Calculated properties

amorphous In-Ga oxide (In:Ga = 1:2), O atom (bonded to 2 In and 2 Ga; 3.25 Å from the defect) at interstitial H (charge -1; as a hydroxyl; nearest metals In at 2.5 Å, In at 2.5 Å, In at 2.5 Å, Ga at 2.9 Å and Ga at 3.1 Å) | LAK on r2SCAN geometries (remark: such values missed their lab check; a learned potential made the glass; metals trap two of the electrons, and in HSE06 such forms are almost never as stable as charge +1; includes a lasting rearrangement of the glass) | quadrupole coupling C_Q of ¹⁷O 2.81 MHz
intermediate in the aqueous oxidation of the Ge-Si bond of Ge(OH)2-Si on an edge of a ten-atom cage cut from silicon and capped with H, as on a (100) face, with Si elsewhere (a cluster model of SiGe) by peracetic acid, 3 further explicit waters, etchant at 1 mol/L, multistep oxidation; at this point: with the bond whole | ωB97M-V/SMD//B3LYP-D4 | Ge-Si Wiberg bond order (bond to the leaving group) 0.83 | intrinsic atomic orbital charge on the central Ge 0.77 e | intrinsic atomic orbital charge on the leaving Si 0.39 e